Computed values

Crystal, Symmetry, Case, Functional, Result
(10-11) RuIr4 surface, "R-3m, No. 166", 4.7 Å thick layer, hybrid DFT (HSE06), work function 5.42 eV
ZnV2O6, "C2, No. 5", -, DFT (r2SCAN), median photon energy hν for optical transitions 5.869 eV
TiCoAl2, R3m, -, DFT (r2SCAN), lattice constant a 2.851 angstrom; c-axis lattice parameter 24.86 angstrom; volumetric mass density 4.575 g/cm^3; ⟨d_NN⟩ 2.541 angstrom; smallest interatomic separation 2.414 angstrom
CdI2-type SiS2, -, "Ru_Si, substituted fraction x = 1/9", r2SCAN+D3(BJ), calculated widest band gap in the vicinity of the Fermi level 1.127 eV; calculated energy separation between the highest filled and lowest empty states 0.000 eV